Q: What does BEEF-vdW give for Sc substituting for Zr in Mg3ZrCu4 (R-3m) (1 in 4) (remark: doubtful: it includes the strain energy of another functional's geometry)?
A: The substitution energy is -0.34 eV.

Task: estimate the PET-OMat-S (machine-learned potential) result for substitutional B on the P site (B_P) in barium palladium phosphide BaPdP (P213, cubic) (1 in 16).
Answer: substitution energy 2.33 eV

Task: estimate the optB88-vdW result for substitutional Bi on the Sb site (Bi_Sb) in hafnium antimonide Hf2Sb (I4/mmm, tetragonal) (1 in 16) (remark: doubtful: it includes the strain energy of another functional's geometry).
Answer: substitution energy 0.87 eV

Task: estimate the DFT-r2SCAN result for In substituting for Zn (next to 6 Pd and 8 Zn) in Pd2Zn3 (R-3m) (1 in 21).
Answer: substitution energy 0.23 eV

Task: estimate the DFT-PBEsol result for substitutional Hf on the Y site (Hf_Y) in yttrium cobalt silicide YCoSi (P4/nmm, tetragonal) (1 in 8).
Answer: substitution energy 0.26 eV

Q: What does DFT-HSE06 give for substitutional Sb on the Mo site (Sb_Mo) in TiMoS2Te2 (P-6m2, hexagonal) (1 in 4) (remark: doubtful: it includes the strain energy of another functional's geometry)?
A: The substitution energy is 3.06 eV.

Q: What does vdW-DF2 give for Cd substituting for Ca in Ca2WO5 (C2) (1 in 8) (remark: doubtful: it includes the strain energy of another functional's geometry)?
A: The substitution energy is 4.94 eV.

Task: estimate the MACE-MPA-0 (machine-learned potential) result for substitutional Rb on the Cs site (Rb_Cs) (3-fold site) in cesium indium sulfide Cs4In2S5 (P-1, triclinic) (1 in 16).
Answer: substitution energy 0.09 eV

Q: What does DFT-PBEsol give for substitutional Hf on the Zr site (Hf_Zr) in Zr-Ti-Pd compound ZrTiPd (P4/nmm, tetragonal) (1 in 8)?
A: The substitution energy is -0.07 eV.

Q: What does DFT (LDA) give for substitutional Se on the P site (Se_P) (site 2 of 5) in In4Ga2P5As (Cm, monoclinic) (1 in 15) (remark: doubtful: it includes the strain energy of another functional's geometry)?
A: The substitution energy is 0.28 eV.

Q: What does DFT-PBEsol give for substitutional In on the Cd site (In_Cd) in copper cadmium gallium telluride CuCd2GaTe4 (I-42m, tetragonal) (1 in 8)?
A: The substitution energy is 0.76 eV.

Q: What does r2SCAN+SOC give for substitutional Sc on the Y site (Sc_Y) (site 3 of 3) in Mg-Y-Ag compound MgY3Ag4 (P4/mmm, tetragonal) (1 in 12)?
A: The substitution energy is 0.26 eV.

Q: What does r2SCAN+SOC give for substitutional Sr on the Ca site (Sr_Ca) in calcium palladium antimonide CaPd2Sb (Pnma, orthorhombic) (1 in 8) (remark: doubtful: it includes the strain energy of another functional's geometry)?
A: The substitution energy is 0.00 eV.

Q: What does DFT-r2SCAN give for substitutional Mn on the W site (Mn_W) in wolframite-type magnesium tungstate (1 in 4)?
A: The substitution energy is 5.59 eV.

Q: What does DFT (LDA) give for Y substituting for La (next to 3 S and 3 Se) in La8AsSe4S3 (R-3m) (1 in 16) (remark: doubtful: it includes the strain energy of another functional's geometry)?
A: The substitution energy is 0.36 eV.

Task: estimate the DFT-HSE06 result for substitutional Sr on the Ca site (Sr_Ca) in CaAgAsO4 (I-4, tetragonal) (1 in 4) (remark: doubtful: it includes the strain energy of another functional's geometry).
Answer: substitution energy 0.16 eV